DFT results

Crystal  Space group  Functional  Result
Y2Cu2O5  C2/m  r2SCAN+U  Y-site V$_{zz}$ 5.26 ×10²¹ V/m²; asymmetry parameter of the electric field gradient at Y 0.41; Cu-site V$_{zz}$ -3.57 ×10²¹ V/m²; asymmetry parameter of the electric field gradient at Cu 0.78; Cu quadrupolar coupling constant C$_Q$ (absolute value) 19.0 MHz; highest-frequency Cu NQR line 10.4 MHz
HfZr$_2$Pd$_2$Cu$_2$As$_4$  Pm, #6  DFT-r2SCAN  Hf-site V$_{zz}$ 10.9 ×10²¹ V/m²; asymmetry parameter of the electric field gradient at Hf 0.11; Hf quadrupolar coupling constant C$_Q$ (absolute value) 884 MHz; highest-frequency Hf NQR line 189 MHz
HfRhPdCu  Pmmm  DFT-r2SCAN  Hf-site V$_{zz}$ 1.25 ×10²¹ V/m²; asymmetry parameter of the electric field gradient at Hf 0.55; Hf quadrupolar coupling constant C$_Q$ (absolute value) 102 MHz; highest-frequency Hf NQR line 21.1 MHz; Rh-site V$_{zz}$ -11.6 ×10²¹ V/m²; asymmetry parameter of the electric field gradient at Rh 0.23
MgZrTi$_3$S$_8$  R$\bar{3}$m, #166  DFT-r2SCAN  Mg-site V$_{zz}$ -0.12 ×10²¹ V/m²; asymmetry parameter of the electric field gradient at Mg 0.09; Mg quadrupolar coupling constant C$_Q$ (absolute value) 0.565 MHz; highest-frequency Mg NQR line 0.169 MHz; Zr-site V$_{zz}$ -2.27 ×10²¹ V/m²; asymmetry parameter of the electric field gradient at Zr 0.01
Ni2SnTe  P-6m2  DFT-r2SCAN  Ni-site V$_{zz}$ -3.52 ×10²¹ V/m²; asymmetry parameter of the electric field gradient at Ni 0.00; Ni quadrupolar coupling constant C$_Q$ (absolute value) 13.8 MHz; highest-frequency Ni NQR line 6.90 MHz; Sn-site V$_{zz}$ 11.8 ×10²¹ V/m²; asymmetry parameter of the electric field gradient at Sn 0.00
KRhAs$_2$O$_7$  P$\bar{1}$, #2  DFT-r2SCAN  Rh-site V$_{zz}$ 2.44 ×10²¹ V/m²; asymmetry parameter of the electric field gradient at Rh 0.55
Ba$_2$AlAmO$_5$  P2$_1$, #4  DFT-r2SCAN  Al-site V$_{zz}$ -1.05 ×10²¹ V/m²; asymmetry parameter of the electric field gradient at Al 0.63; Al quadrupolar coupling constant C$_Q$ (absolute value) 3.74 MHz; highest-frequency Al NQR line 1.05 MHz
SmCuW$_2$O$_8$  P$\bar{1}$, #2  DFT-r2SCAN  Cu-site V$_{zz}$ 10.3 ×10²¹ V/m²; asymmetry parameter of the electric field gradient at Cu 0.62; Cu quadrupolar coupling constant C$_Q$ (absolute value) 54.8 MHz; highest-frequency Cu NQR line 29.1 MHz